## NiPtCoFe (space group Pmm2, no. 25)
r²SCAN results
remark: doubtful: it includes the strain energy of another functional's geometry
formation energy: -0.11 eV atom⁻¹

## AlGa₅N₅P (space group P3m1, no. 156)
MACE-MPA-0 (machine-learned potential) results
formation energy: -0.53 eV atom⁻¹

## CuAl2-type In2Cu (space group I4/mcm)
SevenNet-0 (machine-learned potential) results
formation energy: 0.00 eV atom⁻¹

## GeBiSbTe₄ (space group C2/m, no. 12)
GGA-PBEsol results
formation energy: -0.02 eV atom⁻¹

## BaAlSi (space group P-6m2)
rSCAN results
remark: doubtful: it includes the strain energy of another functional's geometry
formation energy: -0.47 eV atom⁻¹

## Al₃Pd₃Sc₂ (space group P-4m2, no. 115)
r²SCAN results
formation energy: -0.69 eV atom⁻¹

## Hf₃GeO₈ (space group P2/m, no. 10)
GGA-PBE results
formation energy: -2.93 eV atom⁻¹

## PbTaCSn (space group R3m, no. 160)
PET-OMAD-S (machine-learned potential) results
remark: doubtful: it includes the strain energy of another functional's geometry
formation energy: 0.47 eV atom⁻¹

## Pb₂K₂Si₂O₇ (space group P-3, no. 147)
SevenNet-0 (machine-learned potential) results
formation energy: -2.18 eV atom⁻¹

## TiN
SevenNet-l3i5 (machine-learned potential) results
formation energy: -1.78 eV atom⁻¹
lab value: formation enthalpy -338 kJ/mol (fcc)

## PtSnS₂Se₂ (space group C2/m, no. 12)
optB88-vdW results
remark: doubtful: it includes the strain energy of another functional's geometry
formation energy: -0.46 eV atom⁻¹

## NiPtIr₂Si₄ (space group Amm2, no. 38)
GGA-PBEsol results
formation energy: -0.62 eV atom⁻¹

## TaTiSi (space group Ima2, no. 46)
MACE-MPA-0 (machine-learned potential) results
formation energy: -0.62 eV atom⁻¹

## K6TaNbO16 (space group C2)
MACE-MPA-0 (machine-learned potential) results
formation energy: -1.58 eV atom⁻¹

## Sr2AgAuP2 (space group P-6m2)
LDA results
formation energy: -0.92 eV atom⁻¹

## double perovskite Ba₂MgTeO₆
GGA-PBEsol results
formation energy: -2.38 eV atom⁻¹

## MnRu (space group Cmmm, no. 65)
GGA-PBE results
remark: not the ground state
formation energy: 0.25 eV atom⁻¹

## Al₈FeCa₃Ba₂ (space group R3m, no. 160)
GGA-PBE results
formation energy: -0.18 eV atom⁻¹

## Zn₄S₂SeTe (space group P3m1, no. 156)
MACE-MPA-0 (machine-learned potential) results
formation energy: -0.66 eV atom⁻¹

## HgCd₃S₂Se₂ (space group Cm, no. 8)
GGA-PBE results
formation energy: -0.51 eV atom⁻¹

## CuGeSb₂Te₅ (space group P3m1, no. 156)
PET-OMat-S (machine-learned potential) results
remark: doubtful: it includes the strain energy of another functional's geometry
formation energy: -0.07 eV atom⁻¹

## K2FeO3 (space group Cmcm)
vdW-DF2 results
remark: doubtful: it includes the strain energy of another functional's geometry
formation energy: -1.84 eV atom⁻¹

## ZrSiC₂ (space group P3m1, no. 156)
PET-MAD-S 1.6 (machine-learned potential) results
formation energy: -0.16 eV atom⁻¹

## ordered In₀.₆₂₅Ga₀.₃₇₅Se (space group P3m1, no. 156)
r²SCAN results
remark: doubtful: it includes the strain energy of another functional's geometry
formation energy: -0.66 eV atom⁻¹